Within r2SCAN+U, LaAc3Cr4O12 (Pm) is found to have a net magnetization of 0.00 μ_B/atom.
CrNi<sub>2</sub>Rh (P4/mmm) was studied in DFT (r2SCAN), where its net magnetization equals 0.33 μ_B/atom.